DFT results

When tetragonal K₄SmRhZn₂ (P4/nmm) is calculated with the learned potential PET-OMat, at its own relaxed structure and not DFT's, the volume in a learned potential, at its own relaxed structure is 42.94 Å³ per atom, the formation energy in a learned potential, at its own relaxed structures is -0.167 eV per atom and the energy above rivals in a learned potential, at its own relaxed structures is 110 meV per atom. In the lab, MnFeAs (Cu2Sb type, P4/nmm) shows an ordered moment of 3.6 μB (for Mn, M(II) site, mainly Mn). When hexagonal MnFeAs (P6̄2m) is calculated with DFT (PBE), the largest atomic moment is 3.00 μB, the magnetisation is 1.32 T, the size of the spin polarisation at Fermi level is 17 % and the lead of parallel spins over the best other order is 94 meV per magnetic atom. When orthorhombic YAgS₂ (P2₁2₁2₁) is calculated with r2SCAN meta-GGA, the volume is 22.2 Å³ per atom. When cubic Ba₂HfSnO₆ (Fm3̄m) is calculated with HSEsol, the volume is 13.9 Å³ per atom. We ran r2SCAN meta-GGA on tetragonal Ba₂AgTaO₆ (I4/mmm) and found that its density is 7.68 g/cm³, its energy above competing phases is 70 meV/atom, its cohesive energy is 5.64 eV/atom and its states at Fermi level is 0.25 per eV per atom. When cubic Li₆NI₂Cl (Fm3̄m) is calculated with r2SCAN meta-GGA, the energy of formation is -1.15 eV per atom. We ran r2SCAN meta-GGA on rhombohedral Rb₃SbAs₆ (R3m) and found that its net moment is 0.00 μB per atom. When orthorhombic V₂BeP (Pmn2₁) is calculated with r2SCAN meta-GGA, the shear modulus is 142 GPa and the Young's modulus is 346 GPa. We ran the learned potential PET-MAD, at its own relaxed structure and not DFT's on monoclinic ThP₂O₆Cl₂ (P2₁/c) and found that its volume in a learned potential, at its own relaxed structure is 16.97 Å³ per atom, its formation energy in a learned potential, at its own relaxed structures is -2.628 eV per atom and its energy above rivals in a learned potential, at its own relaxed structures is 37 meV per atom. We ran r2SCAN meta-GGA on orthorhombic Ba₃MgO₄ (Cmc2₁) and found that its density is 5.25 g/cm³, its energy above competing phases is 124 meV/atom and its cohesive energy is 5.09 eV/atom. We ran r2SCAN+D4 on GeCF8 (F-43m) and found that its volume is 15.6 Å³ per atom. When Ba2Zn2GaGe (Pmmn) is calculated with r2SCAN meta-GGA, the density is 5.36 g/cm³, the cohesive energy is 2.77 eV/atom and the states at Fermi level is 0.548 per eV per atom.